First-principles data

HSE06 hybrid DFT gives a (11-20)-oriented Co3Ni2Ag surface (P-6m2, #187) (film thickness 6.4 Å) a calculated band gap of 0.0 eV.
HSE06 hybrid DFT predicts that Sr2Ag2Ga (C2/c, #15) (remark: doubtful: it includes the strain energy of another functional's geometry) has a formation energy of -0.3 eV per atom.
r2SCAN+SOC predicts that a neutral Sb monovacancy (V_{Sb}) (site 2 of 3) in Cu11Sb3 (Pm, #6) (28-atom host supercell) has a density of states within about 0.4 eV of the Fermi level of 0.296 states/eV per atom.
HSE06 hybrid DFT gives a two-dimensional structure of Sn2Ge2S3Se5 a calculated widest gap near the Fermi level of 1.119 eV and a calculated gap between filled and empty levels of 1.119 eV.
HISS gives As substituting for Ge in YFe2Ge2 (I4/mmm) (10% As) (remark: doubtful: the cells may be in different spin or electronic states, so their differences needn't come from the stated change) a density of states within about 0.4 eV of the Fermi level of 0.216 states/eV per atom, a spin polarisation near the Fermi level of 23.81 %, a net spin moment of the cell of 16.82 μB and a largest spin moment on one atom of 2.533 μB.
r2SCAN+rVV10 gives O substituting for N (O_{N}) in La2NiN2 (I4/mmm, #139) (substituted fraction x = 1/10) (remark: doubtful: the average over energy may be far from the value at the Fermi level itself, and can even change the other way) a density of states within about 0.4 eV of the Fermi level of 0.240 states/eV per atom.
HSE06 hybrid DFT predicts that a (100)-oriented CrB-type YGe surface (film thickness 4.2 Å) (remark: doubtful: it includes the strain energy of another functional's geometry) has a surface energy of 1.5 J/m².
r2SCAN meta-GGA predicts that Ti3NiAg2Al15 (Cm) has a volume of 16 Å³ per atom.
HSEsol gives the (10-10) surface of Sc3GaO (P63/mmc) (21.0 Å film) (remark: doubtful: it includes the strain energy of another functional's geometry) a surface energy of 1.4 J/m².
N12 gives a (001)-oriented Ag7Al3 surface (P-1, #2) (film thickness 14.0 Å) (remark: doubtful: it includes the strain energy of another functional's geometry) a surface energy of 1.3 J/m².
MACE-MPA-0 (machine-learned potential) gives LaPrLi2In10 (I4/mmm, #139) a formation energy of -0.3 eV per atom.
OFR2 predicts that Au5ZnSb (P4/mmm, #123) has a density of states within about 0.4 eV of the Fermi level of 0.392 states/eV per atom.
r2SCAN meta-GGA gives a (110)-oriented fluorite PaO2 surface (film thickness 7.6 Å) a work function of 2.2 eV.
SOGGA predicts that Mo3MnGa2C2 (P3m1) (remark: doubtful: it includes the strain energy of another functional's geometry) has a formation energy of -0.2 eV per atom.
N12 predicts that Au substituting for Ag (next to 8 Ag and 4 Zn) in Ag4Zn (C2/m) (1 in 28) has a density of states within about 0.4 eV of the Fermi level of 0.261 states/eV per atom.
optB88-vdW gives IrIn2BiO8 (Cmmm, #65) (remark: not the ground state; doubtful: it includes the strain energy of another functional's geometry) a formation energy of -1.2 eV per atom.